Computed values

crystal; symmetry; functional; remark; result
Bi2MnFeO6; P1; r²SCAN; the magnetic order is undecided; "maximum local magnetic moment 3.77 μB; net magnetization 0.38 T; energy by which FM order is favored over the best competing order -112 meV per magnetic atom"
(ClO2F)(ClOF3); Pnma; HSE; -; computed direct band gap 5.09 eV
Ti3RuGa2Ge3; P1; r²SCAN; -; "density 6.83 g/cc; energy relative to the most stable decomposition products 56 meV/atom; cohesive energy 4.72 eV per atom; electronic DOS g(E_F) 0.42 per eV per atom"
Hf6Ge; P1; r²SCAN; -; net magnetic moment μ 0.00 μB/atom
YMn3B2(11-21) surface; P6/mmm; r²SCAN; -; electron work function 3.70 eV
LiMn2Pd3; C2/m; r²SCAN; -; atomic volume 14.4 Å³/atom
PtTi2O6; Pnnm; r²SCAN; -; ΔE_f -2.41 eV per atom
Sr3Tm2Si5; Cmcm; r²SCAN; "4f moments left out; the magnetic order is undecided"; net magnetic moment μ 0.04 μB/atom
BaRe2O7; C2/c; r²SCAN; -; ΔE_f -2.10 eV per atom
Fe7Al; Im-3m; r²SCAN; -; atomic volume 11.9 Å³/atom
Sc4B3Bi; P3; r²SCAN; -; atomic volume 16.7 Å³/atom
SnWO5; P21/c; r2SCAN+rVV10; -; ΔE_f -2.12 eV per atom